{"compound": "Mg3N8Si4Zn", "space_group": "No. 5", "method": "GW (G0W0 from r2SCAN)", "theoretical band-gap energy [eV]": 4.80}
{"compound": "AlAs6Ga2In3", "space_group": "No. 25", "system": "germanium-for-gallium substitution, 1 of 4 replaced", "method": "r2SCAN meta-GGA", "unit-cell parameter a [Å]": 4.194, "lattice parameter b [Å]": 12.51, "lattice constant c [Å]": 5.907, "average of the 4 shortest interatomic distances from the doping site [Å]": 2.528, "ΔV_atom/V_atom [%]": 1.298}
{"compound": "BaCaP2Zn", "space_group": "No. 36", "method": "optPBE-vdW", "orientationally averaged effective hole mass (harmonic average) [m0]": 0.342}
{"compound": "CoAgCu", "space_group": "C2/m", "system": "(110) surface, 10.1 Å film", "method": "HSEsol", "theoretical band-gap energy [eV]": 0.00}
{"compound": "CuSb2Ti5", "space_group": "No. 15", "method": "HSE06 hybrid DFT", "electronic DOS in a window of about ±0.4 eV centered on the Fermi energy [states/eV per atom]": 0.695}
{"compound": "B2Pd13", "space_group": "No. 2", "system": "carbon-for-boron substitution, 1 of 4 replaced", "method": "r2SCAN meta-GGA", "ΔE_sub [eV]": 1.59}
{"compound": "FeMoV6", "space_group": "No. 200", "method": "DFT-LDA", "electronic DOS in a window of about ±0.4 eV centered on the Fermi energy [states/eV per atom]": 1.125}
{"compound": "Al3As4In3N2", "space_group": "No. 156", "system": "neutral indium vacancy (next to 4 As), supercell size: 36 atoms, reference: pure elements", "method": "PET-OMAD-S (machine-learned potential)", "defect formation enthalpy ΔH_f [eV]": 1.29}
{"compound": "In2LaNi9 (1 0 0) surface", "space_group": "No. 127", "system": "8.2 Å thick film", "method": "r2SCAN+rVV10", "theoretical band-gap energy [eV]": 0.00}
{"compound": "Cl12CoSc7", "space_group": "No. 148", "system": "calcium-for-scandium substitution (next to 5 Cl and 1 Co), 1 of 14 replaced", "method": "vdW-DF2", "remark": "doubtful: it includes the strain energy of another functional's geometry", "ΔE_sub [eV]": -0.51}
{"compound": "GePt2", "space_group": "No. 62", "method": "SOGGA", "remark": "doubtful: it includes the strain energy of another functional's geometry", "formation energy per atom [eV atom⁻¹]": -0.37}
{"compound": "HfN5NbZr3", "space_group": "No. 107", "method": "PET-OMAD-S (machine-learned potential)", "bulk modulus K [GPa]": 257}
{"compound": "Y3Ag2Al", "space_group": "P-3m1", "system": "neutral Ag vacancy, 36-atom cell, from the pure elements", "method": "PET-MAD-S 1.6 (machine-learned potential)", "defect formation enthalpy ΔH_f [eV]": 1.21}
{"compound": "GaN2Sc (0 1 0) surface", "space_group": "No. 12", "system": "7.7 Å thick film", "method": "HSE06 hybrid DFT", "remark": "doubtful: the cell's symmetry or starting geometry may have kept it from a lower structure", "theoretical min. direct gap [eV]": 1.355}
{"compound": "ZrTiSe4", "space_group": "P2/m", "method": "rev-vdW-DF2", "electronic DOS in a window of about ±0.4 eV centered on the Fermi energy [states/eV per atom]": 0.283, "excess enthalpy over a mechanical mixture of P-3m1 TiSe2 and P-3m1 ZrSe2 [meV per atom]": 19.57}
{"compound": "ScAlCl6", "space_group": "R3", "system": "sheet, 2 layers", "method": "r2SCAN+D3(BJ)", "theoretical band-gap energy [eV]": 4.34}
{"compound": "CaInGe", "space_group": "P63/mmc", "method": "SevenNet-l3i5 (machine-learned potential)", "bulk modulus K [GPa]": 42}
{"compound": "Ni4PdAg3", "space_group": "Fmmm", "method": "r2SCAN meta-GGA", "remark": "doubtful: it includes the strain energy of another functional's geometry", "formation energy per atom [eV atom⁻¹]": 0.25}
{"compound": "HfTi2Si2", "space_group": "P4/mbm", "system": "(101) surface, 6.0 Å film", "method": "r2SCAN+SOC", "E_vac − E_F [eV]": 3.57}
{"compound": "Mg2NiO3", "space_group": "No. 164", "method": "r2SCAN meta-GGA", "highest spin magnetic moment among all atomic sites [Bohr magnetons]": 1.667}
{"compound": "CoAg3Cu2", "space_group": "P3m1", "method": "PET-OMat-S (machine-learned potential)", "lowest optical phonon frequency at Γ (imaginary shown as negative) [cm-1]": 40.45}
{"compound": "GeLa6S2Te3", "space_group": "No. 12", "system": "phosphorus-for-tellurium substitution (site 2 of 2), 1 of 9 replaced", "method": "HSE06 hybrid DFT", "electronic DOS in a window of about ±0.4 eV centered on the Fermi energy [states/eV per atom]": 0.358}
{"compound": "Cu4Pt3 (11-20) surface", "space_group": "No. 160", "system": "5.3 Å thick film", "method": "HISS", "E_vac − E_F [eV]": 4.91}
{"compound": "Co5Cu2Ni3", "space_group": "No. 6", "system": "neutral nickel vacancy (next to 4 Co, 2 Cu and 6 Ni), supercell size: 40 atoms, reference: pure elements", "method": "r2SCAN meta-GGA", "defect formation enthalpy ΔH_f [eV]": 1.57}